Calculated properties

Task: estimate the r²SCAN result for rhombohedral MgIn2N2 (R-3m).
Answer: density 6.45 g/cm³, energy above competing phases 14 meV/atom and cohesive energy 3.56 eV/atom

In experiments on HgAl2S4 (I-4), the density is 4 g/cm³.
Q: What does r²SCAN give for HgAl2S4 (I-4)?
A: The density is 3.99 g/cm³, the energy above competing phases is -31 meV/atom and the cohesive energy is 3.77 eV/atom.

Experiment gives LaBO3 (P21/m) a density of 5.12 g/cm³ (high-temperature monoclinic, X-ray density).
Q: What does r²SCAN give for high-temperature lanthanum orthoborate?
A: The density is 5.11 g/cm³, the energy above competing phases is 16 meV/atom and the cohesive energy is 7.06 eV/atom.

In the lab, AgInSe2 (I-42d) shows a cohesive energy of 3.122 eV per atom (mass spectrometry). In the lab, AgInSe2 (chalcopyrite, I-42d) shows a density of 5.81 g/cm³ (X-ray).
Q: What does r²SCAN+rVV10 give for tetragonal AISe (nonmagnetic calculation)?
A: The density is 5.73 g/cm³ and the cohesive energy is 3.30 eV/atom.

Q: What does r²SCAN give for CuAu-ordered Ga0.5Al0.5As?
A: The density is 4.48 g/cm³, the energy above competing phases is 4 meV/atom and the cohesive energy is 3.58 eV/atom.

Q: What does r²SCAN give for cubic Sc4Os7Ge6 (Im-3m)?
A: The density is 12.02 g/cm³, the energy above competing phases is 27 meV/atom, the cohesive energy is 6.10 eV/atom and the states at Fermi level is 0.83 per eV per atom.

Task: estimate the rev-vdW-DF2 result for rhombohedral Ba2PdZn (R3m).
Answer: density 5.06 g/cm³, energy above competing phases -20 meV/atom and states at Fermi level 0.58 per eV per atom

Experimentally, Rb2PbO3 (Pnma) has a density of 5.69 g/cm³ (directly measured, not X-ray density).
Q: What does r²SCAN+rVV10 give for orthorhombic Rb2PbO3 (Cmc2_1)?
A: The density is 5.91 g/cm³, the energy above competing phases is -42 meV/atom and the cohesive energy is 3.62 eV/atom.

Task: estimate the r²SCAN+rVV10 result for TlIn4 (I4/m).
Answer: density 8.36 g/cm³, energy above competing phases 22 meV/atom, cohesive energy 2.57 eV/atom and states at Fermi level 0.42 per eV per atom

In the lab, Mo3S4 (R-3) shows a density of 5.2 g/cm³ (X-ray density from lattice parameters).
Task: estimate the GGA-PBEsol result for rhombohedral Mo3S4 (R-3).
Answer: density 5.29 g/cm³, energy above competing phases 63 meV/atom and states at Fermi level 0.50 per eV per atom

Task: estimate the r²SCAN result for hexagonal MnRu3 (P6_3/mmc).
Answer: density 11.03 g/cm³, energy above competing phases 35 meV/atom, cohesive energy 5.56 eV/atom and states at Fermi level 0.71 per eV per atom

Task: estimate the r²SCAN result for rhombohedral Y2AgAl3 (R-3m).
Answer: density 5.00 g/cm³, energy above competing phases 14 meV/atom, cohesive energy 4.16 eV/atom and states at Fermi level 0.59 per eV per atom

In the lab, Nd2Pd2O5 (P42/m) shows a density of 8.074 g/cm³ (X-ray density, X-ray powder diffraction).
Task: estimate the HSE result for tetragonal Nd2Pd2O5 (P4_2/m).
Answer: density 8.00 g/cm³ and energy above competing phases -47 meV/atom

Q: What does r²SCAN give for rhombohedral Pb4RhSb3O13 (R3m)?
A: The density is 8.60 g/cm³, the energy above competing phases is -22 meV/atom and the cohesive energy is 4.36 eV/atom.

In experiments on MgSO4 (Cmcm), the density is 2.96 g/cm³ (orthorhombic). In experiments on MgSO4 (phase not stated), the cohesive energy is 2708.1 kJ/mol, or 4.6779 eV per atom (enthalpy of atomisation at 298 K).
Q: What does r²SCAN+rVV10 give for α-anhydrous magnesium sulfate?
A: The density is 3.09 g/cm³, the energy above competing phases is -92 meV/atom and the cohesive energy is 4.87 eV/atom.

Task: estimate the r²SCAN result for tetragonal Ni5Zn2Si (I4/mmm).
Answer: density 8.52 g/cm³, energy above competing phases 39 meV/atom, cohesive energy 4.17 eV/atom and states at Fermi level 0.51 per eV per atom